Relaxed structures from a DFT study of interstitial Pd in BiSbTe3 (P2/m)

They can include metastable forms and reference structures, such as a clean host or a free molecule. Learned potentials proposed many of the starting structures, and made any amorphous part.

A periodic cell (Bi20PdSb20Te60), relaxed in r2SCAN+rVV10:
101
Lattice="10.0357 4.3389 -10.3972 -2.5098 13.0166 10.3928 12.5419 4.3389 10.384" pbc="T T T"
Te 7.593 4.321 -6.716
Te 11.218 6.491 -6.643
Te 6.335 6.507 -3.752
Te 13.87 6.51 -3.755
Te 9.962 4.339 -3.69
Te 9.948 8.669 -3.659
Bi 5.022 4.331 -2.035
Sb 8.763 6.477 -1.997
Sb 16.309 6.512 -2.008
Bi 12.551 8.671 -2.038
Sb 8.734 10.753 -1.86
Te 3.769 2.154 0.008
Te 7.508 4.325 0.001
Te 3.761 6.497 0.008
Te 11.283 6.506 -0.002
Te 7.511 8.646 0.016
Te 15.053 8.678 -0.011
Te 11.301 10.843 0.004
Te 7.536 13.017 0.01
Te 15.035 13.008 -0.018
Te 11.29 15.184 0.006
Te 7.539 17.352 0.003
Bi 2.496 4.313 2.029
Bi 10.005 4.34 2.017
Sb 6.259 6.482 2.037
Sb 13.809 6.511 1.974
Bi 2.522 8.655 2.011
Bi 10.032 8.681 2.041
Bi 17.559 8.682 1.994
Sb 13.821 10.844 1.997
Sb 21.343 10.813 1.967
Sb 6.298 10.875 1.965
Bi 10.03 13.016 2.022
Bi 17.552 13.014 2.025
Sb 6.293 15.186 1.992
Sb 13.789 15.172 1.965
Bi 10.028 17.336 2.025
Te 5.071 4.309 3.703
Te 16.25 6.523 3.718
Te 5.08 8.654 3.69
Te 12.618 8.667 3.683
Te 8.71 10.844 3.747
Te 16.247 10.832 3.738
Te 5.09 13.015 3.673
Te 12.614 12.999 3.681
Te 20.126 13.013 3.68
Te 16.228 15.172 3.742
Te 12.613 17.331 3.684
Te 1.195 6.487 3.751
Te 8.71 6.499 3.758
Te 8.711 15.169 3.754
Pd 1.076 10.891 6.478
Te 3.833 6.502 6.636
Te -0.096 8.478 6.621
Te 3.886 10.842 6.586
Te 11.354 10.869 6.635
Te 3.823 15.195 6.626
Te 11.358 15.204 6.635
Te 7.474 4.35 6.702
Te 11.381 6.537 6.667
Te 7.449 8.707 6.719
Te 14.967 8.704 6.736
Te 7.452 13.019 6.723
Te 14.984 13.036 6.702
Te 18.897 15.166 6.667
Te 14.999 17.368 6.702
Sb -1.147 10.84 8.179
Bi 10.08 4.341 8.34
Bi 2.499 8.683 8.312
Bi 10.028 8.688 8.345
Bi 2.461 12.988 8.269
Bi 17.606 17.36 8.343
Sb 6.262 6.506 8.395
Sb 13.778 10.876 8.393
Bi 10.05 13.033 8.354
Bi 17.557 13 8.353
Sb 6.232 15.177 8.395
Sb 13.789 15.201 8.396
Bi 10.039 17.359 8.358
Sb 13.748 6.594 8.546
Sb 6.288 10.853 8.474
Te 8.791 6.512 10.365
Te 12.52 8.707 10.402
Te 8.779 10.853 10.389
Te 4.975 13.015 10.378
Te 12.534 13.028 10.394
Te 8.763 15.188 10.387
Te 16.311 15.189 10.378
Te 12.538 17.359 10.379
Te 16.318 19.531 10.376
Sb 11.254 15.187 12.338
Sb 11.286 10.867 12.431
Bi 7.467 13.008 12.403
Sb 3.769 15.172 12.394
Bi 15.057 17.378 12.384
Te 10.063 13.021 14.063
Te 6.192 15.176 14.139
Te 13.719 15.184 14.082
Te 10.081 17.349 14.055
Te 8.861 15.188 16.973
Te 12.414 17.599 16.974

A periodic cell (Bi20PdSb20Te60), relaxed in r2SCAN+rVV10:
101
Lattice="10.0357 4.3389 -10.3972 -2.5098 13.0166 10.3928 12.5419 4.3389 10.384" pbc="T T T"
Te 7.571 4.358 -6.722
Te 11.228 6.515 -6.72
Pd 11.481 6.532 -3.99
Te 14.113 6.526 -3.881
Te 6.315 6.529 -3.763
Te 9.884 4.304 -3.737
Te 9.875 8.755 -3.746
Bi 12.529 8.602 -2.186
Bi 5.015 4.345 -2.046
Sb 8.74 6.517 -2.017
Sb 16.385 6.526 -1.854
Sb 8.75 10.899 -1.909
Te 3.764 2.174 -0.018
Te 7.521 4.361 -0.021
Te 3.761 6.529 -0.019
Te 11.287 6.521 -0.009
Te 7.522 8.684 -0.021
Te 15.025 8.688 -0.014
Te 11.3 10.83 -0.017
Te 7.52 13.045 0.004
Sb 21.287 10.849 1.929
Bi 2.508 4.371 1.984
Bi 10.021 4.353 2.003
Sb 6.281 6.525 1.979
Sb 13.791 6.516 1.972
Bi 2.49 8.692 2.007
Bi 10.022 8.672 2.006
Bi 17.513 8.689 2.001
Sb 6.279 10.859 2.001
Sb 13.805 10.853 1.984
Bi 10.043 12.984 1.994
Bi 17.536 13.036 2.001
Sb 6.312 15.208 2.039
Sb 13.818 15.174 1.975
Bi 10.047 17.332 1.991
Te 20.116 13.016 3.644
Te 5.087 4.35 3.658
Te 1.181 6.51 3.728
Te 8.702 6.504 3.738
Te 16.227 6.511 3.737
Te 5.074 8.674 3.673
Te 12.599 8.675 3.671
Te 8.716 10.842 3.743
Te 16.231 10.857 3.734
Te 5.089 13.013 3.684
Te 12.606 13.006 3.671
Te 8.742 15.179 3.744
Te 16.238 15.202 3.724
Te 12.627 17.345 3.658
Te 3.824 6.514 6.594
Te 11.357 6.531 6.624
Te 3.817 10.848 6.622
Te 11.347 10.874 6.625
Te 11.361 15.21 6.606
Te 18.894 15.213 6.649
Te 7.475 4.339 6.729
Te -0.083 8.692 6.717
Te 7.448 8.687 6.687
Te 14.976 8.7 6.684
Te 7.442 13.037 6.711
Te 14.977 13.052 6.69
Te 3.833 15.189 6.65
Te 14.994 17.4 6.73
Bi 10.029 17.444 8.225
Bi 10.063 4.365 8.347
Bi 2.512 8.658 8.336
Bi 10.035 8.697 8.339
Bi 2.506 13.011 8.341
Bi 17.557 13.042 8.339
Bi 10.035 13.051 8.341
Bi 17.579 17.366 8.342
Sb 6.238 6.498 8.374
Sb 13.786 6.526 8.385
Sb 6.248 10.836 8.376
Sb -1.265 10.869 8.388
Sb 13.775 10.867 8.376
Sb 13.781 15.217 8.387
Sb 6.236 15.15 8.466
Te 12.547 4.349 10.381
Te 8.766 6.52 10.373
Te 5.005 8.67 10.368
Te 12.536 8.691 10.362
Te 1.257 10.835 10.376
Te 8.773 10.863 10.365
Te 5.004 13.006 10.382
Te 12.535 13.03 10.373
Te 8.79 15.216 10.371
Te 16.305 15.205 10.374
Te 12.527 17.366 10.387
Te 16.336 19.539 10.4
Sb 11.295 10.856 12.354
Bi 7.524 13.049 12.387
Sb 3.774 15.198 12.379
Sb 11.292 15.193 12.374
Bi 15.018 17.363 12.405
Te 10.096 13.012 14.054
Te 6.201 15.19 14.13
Te 13.72 15.184 14.129
Te 10.087 17.351 14.063
Te 8.845 15.209 17.022
Te 12.469 17.378 17.075

A periodic cell (Bi10PdSb10Te30), relaxed in r2SCAN+rVV10 with forces of up to 0.11 eV/Å left:
51
Lattice="-7.5259 8.6777 0.0044 5.0161 4.3389 10.3884 2.5098 8.6777 -10.3928" pbc="T T T"
Sb 1.246 10.866 -8.39
Bi -2.533 13.053 -8.361
Te 0.091 8.678 -6.715
Te 3.683 10.909 -6.59
Te 0.033 12.961 -6.647
Te -3.842 15.152 -6.585
Te -1.2 6.462 -3.839
Te -1.21 10.864 -3.818
Te -1.233 15.179 -3.762
Te 2.408 8.692 -3.706
Te -5.098 12.962 -3.726
Te 2.393 13.085 -3.712
Bi -2.485 8.637 -2.147
Bi -2.508 12.972 -2.053
Bi 5.004 13.016 -2.052
Sb 1.239 6.447 -2.044
Sb -6.311 10.836 -1.996
Sb 1.233 10.86 -2.026
Sb 1.217 15.172 -1.995
Bi -2.523 17.343 -2.047
Te -3.843 6.507 -0.074
Te 0.126 8.645 -0.121
Te 0.001 4.34 -0.032
Te 3.752 6.495 -0.014
Te -3.813 10.831 -0.036
Te 3.746 10.849 -0.011
Te 0.006 13.018 -0.032
Te 7.488 13.026 -0.001
Te 3.759 15.209 -0.013
Te -0.019 17.377 0.008
Pd -2.334 8.609 1.016
Bi 2.52 4.344 2.036
Bi 2.545 8.687 2.039
Sb 6.283 10.86 1.968
Bi 2.505 13.041 2.027
Sb -1.239 15.205 1.983
Sb -1.149 6.443 2.144
Bi -5.115 8.697 2.118
Sb -1.176 10.902 2.14
Te 5.122 8.664 3.678
Te -2.439 13.051 3.734
Te 1.215 15.196 3.745
Te 1.338 6.505 3.848
Te -2.418 8.671 3.81
Te 1.322 10.851 3.828
Te 3.776 6.506 6.599
Te -3.78 10.846 6.603
Te -0.099 8.717 6.688
Te -0.119 13.027 6.656
Bi 2.512 8.664 8.333
Sb -1.294 10.85 8.348

A periodic cell (Bi10PdSb10Te30, charge +1, net moment 1 μB), relaxed in HSE06:
51
Lattice="-7.5259 8.6777 0.0044 5.0161 4.3389 10.3884 2.5098 8.6777 -10.3928" pbc="T T T"
Sb 1.264 10.852 -8.451
Bi -2.471 13.05 -8.354
Te 0.125 8.698 -6.743
Te 3.725 10.823 -6.698
Te 0.135 12.972 -6.75
Te -3.772 15.243 -6.64
Pd -2.489 17.357 -5.208
Te -1.165 6.509 -3.753
Te 2.569 8.677 -3.75
Te -1.165 10.841 -3.743
Te -5.093 13 -3.69
Te 2.42 13.06 -3.671
Te -1.17 15.208 -3.724
Bi -2.49 12.99 -2.054
Bi 5.026 12.981 -2.068
Sb 1.293 6.465 -2.019
Bi -2.444 8.668 -2.028
Sb -6.265 10.806 -2.036
Sb 1.271 10.87 -2.008
Sb 1.291 15.181 -1.971
Bi -2.455 17.328 -1.961
Te 0.023 4.423 -0.01
Te -3.748 6.495 -0.042
Te 0.023 8.677 -0.014
Te -3.742 10.862 -0.018
Te 3.795 10.859 0.014
Te 0.023 12.931 -0.019
Te -3.738 15.17 -0.005
Te 3.785 15.185 -0.016
Te 0.05 17.366 0.018
Bi -5.026 8.703 1.935
Sb 6.279 10.896 1.945
Bi 2.535 4.363 2.026
Sb -1.227 6.484 1.98
Bi 2.49 8.685 2.001
Sb -1.248 10.888 1.991
Bi 2.505 13.033 2.046
Sb -1.215 15.226 2.012
Te 5.134 8.672 3.629
Te 1.21 6.513 3.714
Te -2.525 8.678 3.721
Te 1.212 10.845 3.725
Te -2.386 13.031 3.665
Te 1.224 15.206 3.735
Te 3.838 6.486 6.625
Te -3.707 10.789 6.614
Te -0.079 8.655 6.715
Te -0.072 13.021 6.732
Bi 2.557 8.658 8.314
Sb -1.217 10.796 8.415
Te -2.515 13.004 10.346

A periodic cell (Bi10PdSb10Te30), relaxed in HSE06:
51
Lattice="-7.5259 8.6777 0.0044 5.0161 4.3389 10.3884 2.5098 8.6777 -10.3928" pbc="T T T"
Sb 1.176 10.834 -8.554
Bi -2.514 13.082 -8.343
Te 0.073 8.687 -6.762
Te 0.115 12.988 -6.806
Te 3.532 10.89 -6.584
Te -3.812 15.213 -6.627
Te -1.191 6.501 -3.739
Te 2.404 8.679 -3.661
Te -1.201 10.844 -3.731
Te -5.109 13.02 -3.674
Te 2.409 13.031 -3.664
Te -1.224 15.176 -3.737
Sb 1.232 6.498 -2.019
Bi -2.473 8.676 -1.995
Sb -6.271 10.807 -2.021
Sb 1.242 10.846 -2.002
Bi -2.514 12.976 -2.015
Bi 5.05 13.019 -2.004
Sb 1.199 15.151 -2.034
Bi -2.532 17.306 -1.977
Te 0.022 4.32 -0.003
Te -3.753 6.52 -0.011
Te 3.754 6.493 0.003
Te -7.501 8.675 -0.014
Te 0.015 8.685 -0.009
Te -3.758 10.836 -0.022
Te 3.765 10.847 -0.003
Te -0.005 13.007 -0.01
Te 3.744 15.199 -0.014
Te -0.005 17.375 -0.003
Sb -1.187 6.453 1.855
Sb -1.212 15.266 1.88
Bi 2.514 8.683 2.02
Sb 6.289 10.891 1.98
Bi 2.47 13.032 2.019
Bi 2.521 4.285 2.139
Sb -1.259 10.848 2.071
Bi -4.981 8.775 2.162
Te 5.135 8.68 3.628
Te 1.191 6.511 3.707
Te -2.285 8.567 3.732
Te 1.218 10.854 3.734
Te -2.342 13.079 3.704
Te 1.194 15.216 3.692
Pd -3.849 10.776 3.939
Te 3.81 6.495 6.651
Te -0.082 8.69 6.735
Te -3.696 10.821 6.711
Te -0.062 13.017 6.732
Bi 2.528 8.679 8.378
Sb -1.218 10.837 8.401

A periodic cell (Bi10PdSb10Te30, charge +4, net moment 2 μB), relaxed in HSE06:
51
Lattice="-7.5259 8.6777 0.0044 5.0161 4.3389 10.3884 2.5098 8.6777 -10.3928" pbc="T T T"
Te 2.51 8.673 -10.369
Sb 1.25 10.88 -8.322
Bi -2.498 13.075 -8.328
Te 0.082 8.67 -6.676
Te 0.128 13.032 -6.682
Te 3.719 10.845 -6.626
Te -3.8 15.192 -6.645
Te -1.171 6.507 -3.796
Te -1.178 10.837 -3.769
Te -1.196 15.155 -3.791
Te 2.466 8.679 -3.742
Te -5.106 12.997 -3.732
Te 2.444 13.036 -3.717
Sb 1.299 6.477 -2.099
Sb -6.345 10.86 -2.053
Bi -2.48 12.954 -2.088
Sb 1.194 15.099 -2.066
Bi -2.42 8.646 -2.049
Sb 1.308 10.81 -2.039
Bi 5.024 13.063 -2.041
Bi -2.481 17.273 -2.048
Te 0.039 13.055 -0.07
Te 0.019 4.333 -0.014
Te -3.76 6.512 0.003
Te 3.771 6.556 -0.035
Te 0.037 8.675 -0.05
Te -3.729 10.839 -0.024
Te 3.781 10.845 -0.015
Te 3.791 15.134 0.003
Te -0.003 17.304 0.044
Sb -1.225 10.839 1.786
Bi 2.516 4.281 2.025
Sb -1.145 6.501 2.04
Bi 2.539 8.628 2.009
Bi -5.067 8.706 2.023
Sb 6.256 10.885 2.014
Bi 2.518 13.094 2.02
Sb -1.155 15.275 2.041
Te -2.359 8.742 3.615
Te 1.251 6.459 3.737
Te 5.119 8.653 3.687
Te 1.118 10.832 3.748
Te -2.358 12.894 3.653
Te 1.235 15.212 3.765
Pd -1.235 10.845 5.184
Te 3.804 6.553 6.626
Te -3.589 10.858 6.618
Te -0.113 8.791 6.714
Te -0.116 12.944 6.753
Bi 2.54 8.731 8.338
Sb -1.244 10.855 8.58

A periodic cell (Bi10PdSb10Te30, charge +3, net moment 1 μB), relaxed in HSE06:
51
Lattice="-7.5259 8.6777 0.0044 5.0161 4.3389 10.3884 2.5098 8.6777 -10.3928" pbc="T T T"
Te 2.5 8.682 -10.356
Sb 1.232 10.869 -8.331
Bi -2.512 13.073 -8.317
Te 0.067 8.668 -6.691
Te 0.103 13.035 -6.692
Te 3.698 10.848 -6.644
Te -3.818 15.197 -6.649
Te -1.188 6.503 -3.766
Te -1.198 10.827 -3.757
Te -1.22 15.155 -3.765
Te 2.44 8.681 -3.712
Te -5.124 12.996 -3.706
Te 2.422 13.033 -3.688
Sb 1.277 6.49 -2.069
Bi -2.505 12.956 -2.084
Bi -2.449 8.637 -2.047
Sb 1.281 10.813 -2.033
Sb -6.361 10.854 -2.035
Bi 5.007 13.055 -2.021
Sb 1.186 15.117 -2.046
Bi -2.497 17.285 -2.037
Te 0.015 13.04 -0.056
Te 0 4.334 -0.008
Te -3.778 6.508 0.011
Te 3.76 6.535 -0.018
Te 0.007 8.666 -0.046
Te -3.75 10.841 -0.015
Te 3.761 10.843 -0.008
Te 3.761 15.157 0.003
Te -0.016 17.319 0.047
Sb -1.236 10.861 1.817
Bi 2.498 4.288 2.024
Sb -1.168 6.514 2.044
Bi 2.518 8.636 2.003
Bi -5.078 8.711 2.037
Sb 6.244 10.879 2.022
Bi 2.497 13.081 2.026
Sb -1.184 15.258 2.033
Te -2.378 8.745 3.642
Te -2.379 12.918 3.644
Te 1.236 6.47 3.726
Te 5.1 8.656 3.674
Te 1.128 10.839 3.728
Te 1.218 15.212 3.753
Pd -1.253 10.846 5.191
Te 3.78 6.547 6.655
Te -0.129 8.768 6.736
Te -3.636 10.848 6.656
Te -0.137 12.939 6.746
Bi 2.516 8.725 8.352
Sb -1.272 10.835 8.569

A periodic cell (Bi10PdSb10Te30, charge +2, net moment 2 μB), relaxed in HSE06:
51
Lattice="-7.5259 8.6777 0.0044 5.0161 4.3389 10.3884 2.5098 8.6777 -10.3928" pbc="T T T"
Sb 1.253 10.834 -8.437
Bi -2.478 13.037 -8.335
Te 0.091 8.689 -6.729
Te 3.725 10.787 -6.664
Te 0.128 12.964 -6.731
Te -3.764 15.252 -6.623
Pd -2.498 17.347 -5.2
Te -1.182 6.509 -3.767
Te 2.517 8.672 -3.723
Te -1.162 10.86 -3.739
Te -5.117 12.995 -3.682
Te 2.389 13.067 -3.673
Te -1.211 15.246 -3.742
Bi 4.994 12.996 -2.067
Sb 1.264 6.462 -2.007
Bi -2.456 8.661 -2.046
Sb -6.276 10.8 -2.039
Sb 1.239 10.874 -2.001
Bi -2.517 13.001 -2.049
Sb 1.268 15.198 -1.972
Bi -2.496 17.335 -1.927
Te -3.784 6.498 -0.065
Te 0.005 4.399 0.007
Te 0.003 8.677 -0.008
Te -3.75 10.874 -0.017
Te -0.001 12.953 -0.016
Te 7.496 13.004 -0.029
Te -3.769 15.158 0.008
Te 3.764 15.185 -0.01
Te 0.037 17.368 0.011
Te 3.791 10.858 0.053
Bi -5.024 8.696 1.922
Bi 2.521 4.35 2.036
Sb -1.237 6.477 1.988
Bi 2.459 8.69 2.033
Sb -1.257 10.898 1.994
Sb 6.252 10.906 1.962
Sb -1.243 15.232 2.028
Bi 2.468 13.033 2.064
Te 1.167 6.492 3.725
Te -2.512 8.681 3.714
Te 5.1 8.667 3.651
Te -2.402 13.039 3.674
Te 1.187 10.845 3.755
Te 1.203 15.215 3.751
Te 3.82 6.479 6.626
Te -3.754 10.78 6.615
Te -0.084 8.661 6.714
Te -0.078 13.027 6.723
Bi 2.557 8.661 8.314
Sb -1.234 10.784 8.408

A periodic cell (Bi10PdSb10Te30, charge +2), relaxed in HSE06:
51
Lattice="-7.5259 8.6777 0.0044 5.0161 4.3389 10.3884 2.5098 8.6777 -10.3928" pbc="T T T"
Sb 1.242 10.851 -8.457
Bi -2.481 13.059 -8.339
Te 0.132 8.73 -6.735
Te 3.67 10.853 -6.74
Te 0.122 12.951 -6.749
Te -3.773 15.275 -6.606
Pd -2.503 17.352 -5.201
Te -1.181 6.523 -3.752
Te 2.666 8.656 -3.802
Te -1.183 10.841 -3.731
Te -5.117 12.993 -3.692
Te 2.394 13.08 -3.657
Te -1.154 15.179 -3.665
Sb -6.29 10.783 -2.067
Bi 4.996 12.976 -2.063
Sb 1.302 6.463 -2.027
Bi -2.45 8.671 -2.009
Sb 1.235 10.902 -2.015
Bi -2.53 12.98 -2.047
Sb 1.273 15.179 -1.951
Bi -2.443 17.318 -1.923
Te -3.785 6.496 -0.056
Te 7.477 12.996 -0.068
Te -0.011 4.519 -0.003
Te 0.004 8.677 -0.007
Te -3.763 10.868 -0.007
Te 3.79 10.858 0.043
Te 0.018 12.833 -0.01
Te -3.757 15.164 -0.001
Te 3.766 15.185 -0.01
Te 0.055 17.374 0.051
Bi -5.076 8.714 1.916
Sb 6.242 10.922 1.919
Bi 2.536 4.374 2.035
Sb -1.23 6.45 2.002
Bi 2.454 8.683 1.997
Sb -1.294 10.891 2.012
Bi 2.49 13.028 2.085
Sb -1.23 15.248 2.058
Te 5.116 8.67 3.628
Te 1.189 6.512 3.719
Te 1.188 10.831 3.739
Te -2.403 13.038 3.683
Te -2.658 8.696 3.788
Te 1.204 15.214 3.757
Te 3.818 6.479 6.618
Te -3.749 10.755 6.598
Te -0.126 8.625 6.722
Te -0.094 13.021 6.747
Bi 2.532 8.665 8.291
Sb -1.222 10.77 8.455

A periodic cell (Bi10PdSb10Te30, charge +2), relaxed in DD-RSH-CAM:
51
Lattice="-7.5259 8.6777 0.0044 5.0161 4.3389 10.3884 2.5098 8.6777 -10.3928" pbc="T T T"
Sb 1.265 10.858 -8.437
Bi -2.475 13.048 -8.329
Te 0.14 8.709 -6.715
Te 3.717 10.817 -6.692
Te 0.135 12.967 -6.72
Te -3.785 15.245 -6.621
Pd -2.491 17.359 -5.208
Te -1.166 6.529 -3.795
Te 2.616 8.674 -3.805
Te -1.177 10.843 -3.776
Te -5.089 13.005 -3.725
Te 2.424 13.072 -3.698
Te -1.165 15.211 -3.726
Sb -6.276 10.808 -2.054
Bi -2.499 12.988 -2.082
Bi 5.028 12.981 -2.096
Sb 1.304 6.465 -2.045
Bi -2.442 8.671 -2.041
Sb 1.271 10.876 -2.036
Sb 1.286 15.178 -1.982
Bi -2.444 17.337 -1.948
Te 0.024 4.46 -0.019
Te -3.735 6.496 -0.042
Te 0.023 8.677 -0.015
Te -3.742 10.871 -0.027
Te 3.786 10.859 0.014
Te 0.024 12.893 -0.009
Te -3.736 15.158 0.003
Te 3.785 15.186 -0.016
Te 0.063 17.363 0.035
Bi -5.039 8.691 1.919
Sb 6.276 10.896 1.947
Sb -1.229 6.482 2.004
Bi 2.488 8.681 2.016
Sb -1.261 10.883 2.015
Sb -1.206 15.224 2.03
Bi 2.546 4.366 2.058
Bi 2.503 13.026 2.088
Te 5.141 8.665 3.648
Te -2.386 13.023 3.701
Te 1.221 6.508 3.751
Te -2.573 8.68 3.77
Te 1.214 10.825 3.767
Te 1.236 15.205 3.782
Te 3.824 6.487 6.58
Te -3.693 10.789 6.594
Te -0.093 8.643 6.684
Te -0.078 13.03 6.715
Bi 2.558 8.664 8.272
Sb -1.212 10.796 8.414
Te -2.53 13.006 10.326

A periodic cell (Bi10PdSb10Te30, charge +1, net moment 1 μB), relaxed in DD-RSH-CAM:
51
Lattice="-7.5259 8.6777 0.0044 5.0161 4.3389 10.3884 2.5098 8.6777 -10.3928" pbc="T T T"
Sb 1.267 10.852 -8.448
Bi -2.472 13.046 -8.343
Te 0.121 8.691 -6.73
Te 3.729 10.829 -6.685
Te 0.13 12.971 -6.733
Te -3.778 15.227 -6.633
Pd -2.49 17.357 -5.208
Te -1.175 6.512 -3.777
Te -1.179 10.84 -3.768
Te 2.551 8.681 -3.75
Te -5.089 13.007 -3.708
Te 2.424 13.063 -3.688
Te -1.178 15.201 -3.735
Bi -2.49 12.99 -2.065
Bi 5.026 12.985 -2.079
Sb 1.286 6.469 -2.023
Bi -2.446 8.668 -2.044
Sb -6.272 10.814 -2.041
Sb 1.266 10.871 -2.012
Sb 1.286 15.182 -1.974
Bi -2.453 17.331 -1.961
Te 0.024 4.407 -0.013
Te -3.737 6.489 -0.042
Te 0.023 8.677 -0.013
Te -3.741 10.865 -0.025
Te 3.785 10.861 0.013
Te 0.022 12.946 -0.015
Te -3.739 15.168 0.002
Te 3.784 15.187 -0.016
Te 0.054 17.363 0.022
Bi -5.027 8.699 1.934
Sb 6.28 10.888 1.949
Bi 2.535 4.365 2.038
Sb -1.221 6.483 1.983
Bi 2.494 8.684 2.017
Sb -1.242 10.883 1.996
Sb -1.209 15.219 2.016
Bi 2.503 13.032 2.063
Te 5.13 8.671 3.647
Te 1.225 6.514 3.738
Te -2.507 8.672 3.721
Te 1.222 10.839 3.748
Te -2.39 13.023 3.681
Te 1.237 15.209 3.76
Te 3.822 6.488 6.602
Te -3.7 10.803 6.605
Te -0.072 8.66 6.699
Te -0.068 13.022 6.716
Bi 2.559 8.659 8.298
Sb -1.216 10.803 8.411
Te -2.519 13.007 10.341

A periodic cell (Bi10PdSb10Te30), relaxed in DD-RSH-CAM:
51
Lattice="-7.5259 8.6777 0.0044 5.0161 4.3389 10.3884 2.5098 8.6777 -10.3928" pbc="T T T"
Sb 1.183 10.831 -8.542
Bi -2.513 13.083 -8.33
Te 0.115 12.984 -6.79
Te 0.074 8.683 -6.745
Te 3.529 10.886 -6.575
Te -3.807 15.208 -6.602
Te -1.2 6.502 -3.765
Te -1.21 10.844 -3.754
Te -1.236 15.182 -3.764
Te 2.404 8.682 -3.679
Te -5.109 13.026 -3.696
Te 2.416 13.037 -3.683
Sb 1.231 6.498 -2.023
Bi -2.477 8.676 -2.013
Sb -6.272 10.811 -2.026
Sb 1.241 10.849 -2.008
Bi -2.515 12.979 -2.031
Bi 5.042 13.019 -2.011
Sb 1.198 15.158 -2.036
Bi -2.534 17.305 -1.989
Te 0.024 4.314 -0.008
Te -3.745 6.52 -0.008
Te 3.75 6.488 0.003
Te -7.499 8.677 -0.011
Te 0.013 8.687 -0.009
Te -3.756 10.837 -0.019
Te 3.765 10.845 -0.003
Te -0.007 13.004 -0.01
Te 3.734 15.206 -0.014
Te -0.001 17.38 -0.001
Sb -1.187 6.455 1.87
Sb -1.214 15.256 1.889
Bi 2.517 8.684 2.032
Sb 6.291 10.889 1.985
Bi 2.474 13.028 2.031
Bi 2.518 4.292 2.14
Sb -1.251 10.845 2.07
Bi -4.984 8.76 2.16
Te 5.139 8.675 3.65
Te 1.201 6.514 3.736
Te -2.286 8.554 3.743
Te -2.34 13.085 3.714
Te 1.198 15.217 3.717
Te 1.226 10.853 3.763
Pd -3.845 10.776 3.942
Te 3.8 6.495 6.628
Te -0.084 8.696 6.72
Te -3.697 10.819 6.708
Te -0.058 13.019 6.711
Bi 2.527 8.679 8.361
Sb -1.218 10.844 8.409

A periodic cell (Bi10PdSb10Te30, charge +4, net moment 2 μB), relaxed in DD-RSH-CAM:
51
Lattice="-7.5259 8.6777 0.0044 5.0161 4.3389 10.3884 2.5098 8.6777 -10.3928" pbc="T T T"
Te 2.508 8.676 -10.367
Sb 1.252 10.879 -8.316
Bi -2.5 13.07 -8.308
Te 0.079 8.668 -6.659
Te 0.12 13.035 -6.658
Te 3.722 10.839 -6.601
Te -3.799 15.191 -6.613
Te -1.174 6.512 -3.82
Te 2.468 8.681 -3.759
Te -1.177 10.834 -3.803
Te -5.103 12.993 -3.762
Te -1.202 15.16 -3.816
Te 2.448 13.039 -3.74
Sb 1.298 6.478 -2.106
Bi -2.426 8.644 -2.069
Sb -6.344 10.854 -2.064
Bi -2.479 12.961 -2.11
Bi 5.028 13.055 -2.052
Sb 1.204 15.114 -2.073
Bi -2.473 17.287 -2.059
Sb 1.305 10.814 -2.049
Te 0.037 8.672 -0.051
Te 0.033 13.045 -0.069
Te 0.017 4.333 -0.015
Te -3.756 6.507 0.006
Te -3.731 10.842 -0.03
Te 3.781 10.843 -0.015
Te -3.75 15.215 -0.026
Te 3.786 15.155 -0.001
Te 0.007 17.314 0.043
Sb -1.219 10.847 1.799
Bi 2.511 4.291 2.034
Bi 2.537 8.634 2.02
Bi -5.061 8.706 2.042
Sb 6.26 10.88 2.024
Bi 2.511 13.079 2.034
Sb -1.166 15.262 2.048
Sb -1.145 6.505 2.051
Te -2.372 8.731 3.64
Te 5.115 8.651 3.715
Te 1.15 10.829 3.75
Te -2.374 12.914 3.652
Te 1.26 6.464 3.77
Te 1.24 15.21 3.788
Pd -1.235 10.845 5.185
Te 3.795 6.554 6.596
Te -3.621 10.858 6.617
Te -0.094 8.773 6.717
Te -0.101 12.954 6.73
Bi 2.543 8.722 8.328
Sb -1.251 10.847 8.568

A periodic cell (Bi10PdSb10Te30, charge +3, net moment 1 μB), relaxed in DD-RSH-CAM:
51
Lattice="-7.5259 8.6777 0.0044 5.0161 4.3389 10.3884 2.5098 8.6777 -10.3928" pbc="T T T"
Te 2.495 8.685 -10.356
Sb 1.234 10.867 -8.329
Bi -2.512 13.071 -8.31
Te 0.066 8.664 -6.667
Te 0.101 13.032 -6.667
Te 3.701 10.848 -6.614
Te -3.813 15.196 -6.618
Te -1.191 6.503 -3.796
Te -1.202 10.828 -3.788
Te -1.225 15.157 -3.795
Te 2.441 8.685 -3.736
Te -5.123 12.997 -3.731
Te 2.423 13.037 -3.712
Sb 1.275 6.491 -2.072
Bi -2.45 8.638 -2.053
Bi -2.506 12.958 -2.091
Sb 1.279 10.817 -2.036
Sb -6.362 10.857 -2.035
Bi 5.006 13.057 -2.027
Sb 1.185 15.119 -2.045
Bi -2.499 17.285 -2.041
Te 0.013 13.037 -0.054
Te 0 4.334 -0.008
Te -3.773 6.507 0.013
Te 3.76 6.527 -0.018
Te 0.012 8.663 -0.046
Te -3.754 10.842 -0.017
Te 3.761 10.842 -0.007
Te 3.762 15.165 0.004
Te -0.013 17.323 0.045
Sb -1.235 10.857 1.817
Bi 2.494 4.292 2.029
Sb -1.167 6.509 2.044
Bi 2.519 8.634 2.01
Bi -5.076 8.709 2.042
Sb 6.247 10.874 2.024
Bi 2.498 13.081 2.03
Sb -1.184 15.256 2.032
Te -2.389 12.928 3.648
Te -2.389 8.731 3.652
Te 5.1 8.652 3.699
Te 1.148 10.839 3.742
Te 1.241 6.473 3.758
Te 1.223 15.21 3.783
Pd -1.253 10.846 5.191
Te 3.776 6.545 6.623
Te -3.656 10.848 6.642
Te -0.119 8.759 6.732
Te -0.126 12.954 6.735
Bi 2.52 8.721 8.347
Sb -1.273 10.839 8.568
